Q: What does DFT (r2SCAN) give for Pt2Fe in Cmcm?
A: The CIELAB lightness L* is 84, the a* is 0.00, the color parameter b* is 2 and the C* is 2.

Task: estimate the DFT (r2SCAN) result for Zn6Sb in P4/mmm.
Answer: CIELAB lightness L* 88, a* 4, color parameter b* 4 and C* 5

Task: estimate the DFT (r2SCAN) result for Al3Ag12Mg in P4/mmm.
Answer: CIELAB lightness L* 90, a* -4, color parameter b* 16 and C* 17

Q: What does DFT (r2SCAN) give for InAg6Mg2 in P42/mnm?
A: The CIELAB lightness L* is 88, the a* is 2, the color parameter b* is 1 and the C* is 2.

Task: estimate the DFT (r2SCAN) result for AlCr8Nb3 in R3m.
Answer: CIELAB lightness L* 84, a* -1, color parameter b* 2 and C* 2

Q: What does DFT (r2SCAN) give for AuAgTi4 in P4/mmm?
A: The CIELAB lightness L* is 82, the a* is -3, the color parameter b* is 1 and the C* is 3.

Q: What does DFT (r2SCAN) give for Al8Pd4Sr in I4/mmm?
A: The CIELAB lightness L* is 78, the a* is -1, the color parameter b* is 2 and the C* is 2.

Q: What does DFT (r2SCAN) give for Ga2Au2AgCa in P-3m1?
A: The CIELAB lightness L* is 84, the a* is -4, the color parameter b* is 6 and the C* is 8.

Task: estimate the DFT (r2SCAN) result for In2AuLa2 in C2/m.
Answer: CIELAB lightness L* 78, a* -2, color parameter b* 6 and C* 7

Q: What does DFT (r2SCAN) give for IrMn2V in Fm-3m?
A: The CIELAB lightness L* is 79, the a* is 0.00, the color parameter b* is -2 and the C* is 2.

Task: estimate the DFT (r2SCAN) result for Ga2Au10Ca in Fmmm.
Answer: CIELAB lightness L* 89, a* -3, color parameter b* 10 and C* 11

Q: What does DFT (r2SCAN) give for Sc2Ag3In3 in Pmmm?
A: The CIELAB lightness L* is 75, the a* is 2, the color parameter b* is 5 and the C* is 5.

Q: What does DFT (r2SCAN) give for Pt7Ca10Ge3 in P63/mcm?
A: The CIELAB lightness L* is 78, the a* is 0.00, the color parameter b* is 17 and the C* is 17.

Q: What does DFT (r2SCAN) give for Zn5Ir2Ba in Immm?
A: The CIELAB lightness L* is 81, the a* is -4, the color parameter b* is 4 and the C* is 5.

Q: What does DFT (r2SCAN) give for Zn5Au2Sr in Immm?
A: The CIELAB lightness L* is 89, the a* is 0.00, the color parameter b* is 0.00 and the C* is 1.

Task: estimate the DFT (r2SCAN) result for OsZrSi in Pnma.
Answer: CIELAB lightness L* 75, a* 1, color parameter b* 1 and C* 1